Computed values

reaction Ru(Me-amd)2(CO)2* → Ru(Me-amd)(CO)2* + Me-amd* on Ru(10-15) precovered with 5.9 Si per nm², 1.69 nm² cell, Me-amd: N,N'-dimethylacetamidinate / rev-vdW-DF2 / d$_{TS}$(Ru-N), breaking bond: 2.85 Å / absolute value of the transition-state imaginary frequency, frozen slab: 88 cm^-1 / transition-state net Bader charge of the adsorbate: -0.87 e
reaction Ru(Me-amd)2(CO)2* → Ru(Me-amd)(CO)2* + Me-amd* on Al-terminated RuAl(100) precovered with 1.9 Me-amd per nm², 1.61 nm² cell, Me-amd: N,N'-dimethylacetamidinate / rev-vdW-DF2 (remark: DFT didn't follow the whole path) / d$_{TS}$(Ru-N), breaking bond: 2.11 Å / absolute value of the transition-state imaginary frequency, frozen slab: 77 cm^-1 / transition-state net Bader charge of the adsorbate: -2.25 e / ΔZPE‡ (forward): -0.02 eV